Task: estimate the r2SCAN+U result for tetragonal CuGaCrO4 (space group #91).
Answer: formation enthalpy -1.83 eV/atom

Q: What does r2SCAN give for monoclinic La4InGe (space group #15)?
A: The formation enthalpy is -0.56 eV/atom.

Task: estimate the r2SCAN+U result for rhombohedral Ca3FeRhO6 (space group #167).
Answer: formation enthalpy -2.45 eV/atom

Task: estimate the r2SCAN result for NaSm3Ti2Sb2O14 (space group C2/m).
Answer: formation enthalpy -2.94 eV/atom

Q: What does r2SCAN+U give for orthorhombic CsBa2PuO5 (space group #71)?
A: The formation enthalpy is -2.88 eV/atom.

Task: estimate the r2SCAN result for orthorhombic TiWTc (space group #63).
Answer: formation enthalpy -0.41 eV/atom

Q: What does r2SCAN give for orthorhombic Zr2NiAs (space group #38)?
A: The formation enthalpy is -0.91 eV/atom.

Task: estimate the r2SCAN result for monoclinic Sr3PdGa10O20 (space group #12).
Answer: formation enthalpy -2.19 eV/atom